In experiments on Al2Si2O7 (metakaolinite), the density is 2.6 g/cm³ (298 K).
Task: estimate the r2SCAN result for Al2Si2O7 (space group C2/c).
Answer: density 3.19 g/cm³, energy above competing phases 8 meV/atom and cohesive energy 6.44 eV/atom